{"compound": "BiAsTe3", "space_group": "P21/m", "method": "BLYP+D3", "hole mass (harmonic mean over directions) [m_e]": 0.526}
{"compound": "La2GaSbTe6", "space_group": "Cm", "method": "r²SCAN+D3(BJ)-ATM", "remark": "doubtful: the gap is so narrow that the bands may be inverted", "hole mass (harmonic mean over directions) [m_e]": 0.619}
{"compound": "MgAl4As4Se", "space_group": "R3m", "method": "PBEsol", "hole mass (harmonic mean over directions) [m_e]": 0.309}
{"compound": "AgZn2AlSe4", "space_group": "I-42m", "method": "LDA", "hole mass (harmonic mean over directions) [m_e]": 0.270}
{"compound": "Ba3Se2Te", "space_group": "P-3m1", "method": "r2SCAN", "hole mass (harmonic mean over directions) [m_e]": 0.580}
{"compound": "KNaZn2Sb2", "space_group": "P-3m1", "method": "PBEsol", "hole mass (harmonic mean over directions) [m_e]": 0.108, "shear modulus (Hill average) [GPa]": 20.75, "Young's modulus (Hill average) [GPa]": 50.23, "elastic constant C11 [GPa]": 101.9, "elastic constant C12 [GPa]": 31.45}
{"compound": "Rb2CaCdAs2", "space_group": "P-4m2", "method": "PBEsol+SOC", "hole mass (harmonic mean over directions) [m_e]": 0.681}
{"compound": "SnGe3Se4", "space_group": "Cm", "method": "r²SCAN+rVV10", "hole mass (harmonic mean over directions) [m_e]": 0.736, "highest zone-centre vibration of the computed cell [cm⁻¹]": 246.5, "energy of mixing from GeSe and SnSe in the I4/m structure [meV/atom]": 4.745}
{"compound": "Mg2PH", "space_group": "R-3m", "method": "r2SCAN", "remark": "doubtful", "hole mass (harmonic mean over directions) [m_e]": 0.483}
{"compound": "Zn4Sb2IBr", "space_group": "I-4", "method": "HLE17", "remark": "doubtful", "hole mass (harmonic mean over directions) [m_e]": 0.500}
{"compound": "Zn2SnGePAs3", "space_group": "P1", "method": "r²SCAN+D3(BJ)", "hole mass (harmonic mean over directions) [m_e]": 0.131, "energy of mixing from Zn2Ge2PAs3 and Zn2Sn2PAs3 in the C2 structure [meV/atom]": 6.439}
{"compound": "BeSnPAs", "space_group": "Cc", "method": "PBEsol", "hole mass (harmonic mean over directions) [m_e]": 0.194, "shear modulus (Hill average) [GPa]": 46.88, "Young's modulus (Hill average) [GPa]": 115.7, "Poisson's ratio (Hill average)": 0.234, "longitudinal speed of sound in a polycrystal [km/s]": 5.362, "transverse speed of sound in a polycrystal [km/s]": 3.160}
{"compound": "ScGaAl2N4", "space_group": "P2/m", "method": "WC", "hole mass (harmonic mean over directions) [m_e]": 0.513}
{"compound": "MgCdZn2S4", "space_group": "Cm", "method": "r²SCAN+D4", "hole mass (harmonic mean over directions) [m_e]": 0.494}
{"compound": "NaBaScWO6", "space_group": "F-43m", "method": "r2SCAN", "remark": "doubtful", "hole mass (harmonic mean over directions) [m_e]": 1.577}
{"compound": "BeMgSnSiP4", "space_group": "I-4", "method": "GLLB-SC", "hole mass (harmonic mean over directions) [m_e]": 0.354}
{"compound": "LiAgIn2Se3S", "space_group": "P1", "method": "r2SCAN", "hole mass (harmonic mean over directions) [m_e]": 0.446, "highest zone-centre vibration of the computed cell [cm⁻¹]": 350.5, "energy of mixing from LiAgIn2S4 and LiAgIn2Se4 in the I-4 structure [meV/atom]": 1.628}
{"compound": "Mg5OSe4", "space_group": "I-4m2", "method": "PBEsol", "hole mass (harmonic mean over directions) [m_e]": 1.463, "shear modulus (Hill average) [GPa]": 21.63, "Young's modulus (Hill average) [GPa]": 57.54, "elastic constant C11 [GPa]": 94.89, "elastic constant C12 [GPa]": 44.97}
{"compound": "Sr2Y2NaAgSe6", "space_group": "Amm2", "method": "r2SCAN", "hole mass (harmonic mean over directions) [m_e]": 0.557}
{"compound": "NaBiZr2O6", "space_group": "Imm2", "method": "AM05", "hole mass (harmonic mean over directions) [m_e]": 1.652}
{"compound": "Rb4H4TeS3", "space_group": "Cm", "method": "PBEsol", "hole mass (harmonic mean over directions) [m_e]": 3.201, "shear modulus (Hill average) [GPa]": 8.49, "Young's modulus (Hill average) [GPa]": 21.81, "Poisson's ratio (Hill average)": 0.285, "longitudinal speed of sound in a polycrystal [km/s]": 2.969}
{"compound": "Cs2SrZn2Se4", "space_group": "C2/m", "method": "PBEsol", "remark": "doubtful", "hole mass (harmonic mean over directions) [m_e]": 0.627}
{"compound": "AlGaAs2O8", "space_group": "I-4m2", "method": "r²SCAN+D3(BJ)", "hole mass (harmonic mean over directions) [m_e]": 1.730, "highest zone-centre vibration of the computed cell [cm⁻¹]": 952.5}
{"compound": "Al4P2AsSb", "space_group": "Amm2", "method": "N12", "hole mass (harmonic mean over directions) [m_e]": 0.270, "shear modulus (Hill average) [GPa]": 42.99, "Young's modulus (Hill average) [GPa]": 108.4, "Poisson's ratio (Hill average)": 0.261, "Vickers hardness (empirical estimate) [GPa]": 6.491}
{"compound": "BaSrZr2O6", "space_group": "Imm2", "method": "HISS", "remark": "doubtful", "hole mass (harmonic mean over directions) [m_e]": 2.051}
{"compound": "Mg2Cd2STe3", "space_group": "Pmm2", "method": "r²SCAN+D4+SOC", "hole mass (harmonic mean over directions) [m_e]": 0.349}
{"compound": "CaAgPO4", "space_group": "I-4", "method": "AM05", "hole mass (harmonic mean over directions) [m_e]": 4.694}
{"compound": "HfTiSi2S8", "space_group": "I-4m2", "method": "GLLB-SC", "hole mass (harmonic mean over directions) [m_e]": 1.040}
{"compound": "Mg5STe4", "space_group": "I-4m2", "method": "vdW-DF-cx", "remark": "doubtful", "hole mass (harmonic mean over directions) [m_e]": 0.491}
{"compound": "Na3AuO", "space_group": "Pm-3m", "method": "r2SCAN", "hole mass (harmonic mean over directions) [m_e]": 0.759}
{"compound": "YTeCl", "space_group": "P4/nmm", "method": "PBEsol", "hole mass (harmonic mean over directions) [m_e]": 0.328, "shear modulus (Hill average) [GPa]": 35.27, "Young's modulus (Hill average) [GPa]": 90.55, "elastic constant C11 [GPa]": 101.7, "elastic constant C12 [GPa]": 61.73}
{"compound": "AlB2N2P", "space_group": "I-4m2", "method": "vdW-DF3-opt1", "hole mass (harmonic mean over directions) [m_e]": 0.396}